At the r2SCAN+rVV10 level, AlCl₃ adsorption on Si(100)-2×1 with a single H on each atom of every dimer (molecular adsorption, coverage 0.85 nm⁻²) shows a shortest bond from adsorbate Al to surface H of 1.80 Å and a largest change in Al-Cl bond length on adsorption of 0.036 Å. At the r2SCAN+rVV10 level, Me2AlCl on germanium(100)-(2×1) with one H atom on each dimer atom (molecular adsorption, coverage 0.78 nm⁻²) shows a shortest bond from adsorbate Al to surface H of 1.90 Å, a largest change in Al-Cl bond length on adsorption of 0.043 Å and a largest change in Al-C bond length on adsorption of 0.013 Å.